Computed values

r2SCAN meta-GGA predicts that Lu4O12Zr3 [P-1] has a V/N of 12.8 Å3/atom.

r2SCAN with independent particles and HSE06's gap, at 800 nm predicts that Cu4HfTe4 [I-42m] (gap: HSE06, wavelength: 800, thickness: 500) has a refractive index n at 800 nm (below the direct band gap) of 3.257 and a refractive-index anisotropy Δn at 800 nm (when below the direct energy gap) of 0.033.

HSE06 hybrid DFT predicts that AgCdCuSiTe4 [I-4] has a computed E_g^dir of 1.48 eV.

r2SCAN with independent particles and HSE06's gap, at long wavelengths gives BaGa2GeS6 [P1] an independent-particle birefringence Δn in the long-wavelength limit of 0.049 and a zero-frequency IPA refractive index n(0) of 2.30.

DFT-LDA predicts that S5Y4 [I4/m] has a calculated density of 4.36 g/cm³, a decomposition energy (negative if stable) of 14 meV atom⁻¹ and an electronic DOS g(E_F) of 0.30 per eV per atom.

isotropic Eliashberg theory in r2SCAN gives rock salt NZr [Fm-3m] an isotropic Eliashberg T_c (r2SCAN, SOC-corrected where applicable) of 13.6 K.

Boltzmann equation in the hybrid HSE06+D3 gives GeInSe [R-3m] (temperature: 300) a HSE06-BTE ⟨κ_l⟩ at room temperature of 11.98 W m⁻¹ K⁻¹, a lattice contribution to the thermal conductivity at room temperature, minimized over direction (Boltzmann equation, HSE06 hybrid functional) of 2.73 W m⁻¹ K⁻¹, a HSE06 Boltzmann-transport lattice thermal conductivity anisotropy (highest/lowest direction) at room temperature of 6.08, a HSE06 mean relative line width of the phonon modes at room temperature from the Peierls-Boltzmann equation of 0.50 % and a relative weight of the Wigner coherence term in κ_lat at room temperature (BTE with the HSE06 hybrid functional) of 0.00 %.

r2SCAN meta-GGA predicts that Ca2Ga2O5 [Pbca] has a computed E_gap of 3.88 eV.

r2SCAN+rVV10 predicts that Pb(HCO2)2 [P2_12_12_1] has a bulk modulus B of 41 GPa.

r2SCAN meta-GGA gives the (111) surface plane of Hf3Ni3Sb4 [I-43d] (spin-unpolarized) (remark: may be polar) a surface energy per unit area of 1.48 J/m2.

HSE06+D3 gives chalcopyrite AlGaN2 a computed E_gap of 4.43 eV.

r2SCAN meta-GGA gives Cu4Si2Y [Cmmm] a magnetization M of 0.00 μ_B/atom.

Boltzmann equation in the hybrid HSE06, with In's mass set to 27 gives CuHg2InS4 [I-4] (temperature: 300, mass of: In, mass: 27.0) a coherence fraction κ_C/κ_L at room temperature (HSE06 phonon BTE, one element's mass changed) of 7.86 %, a four-phonon scattering fraction for heat-carrying phonons at room temperature (BTE, HSE06, one element's mass changed) of 33.5 %, a MFP above which phonons carry half of the heat at room temperature (HSE06 Boltzmann transport, mass of one element altered) of 97.6 nm, an a-axis phonon thermal conductivity κ_ph at room temperature from HSE06 Boltzmann transport with one element's mass artificially changed of 1.41 W m⁻¹ K⁻¹, a b-axis lattice thermal conductivity κ_lat at room temperature with mass substitution on one element (HSE06, phonon BTE) of 1.41 W m⁻¹ K⁻¹ and a lattice thermal conductivity along the c axis at room temperature (BTE, HSE06) with the atomic mass of one element altered of 1.29 W m⁻¹ K⁻¹.

HSE06 hybrid DFT predicts that AgZn2InTe4 [I-4] (carriers: electrons) has a smallest vertical energy difference, up to 5 eV, between the electron band and the next band near the conduction band edge in HSE06 of 1.47 eV.

r2SCAN with spin-orbit coupling predicts that As3In4Sb [P-43m] has an E_inv (r2SCAN, negative for inverted bands) of -0.19 eV.

r2SCAN+rVV10 predicts that Rb2Te3 [Pnma] has a LTC in the direction of easiest heat flow at room temperature from the phonon Boltzmann equation at the r2SCAN level of 0.51 W m⁻¹ K⁻¹.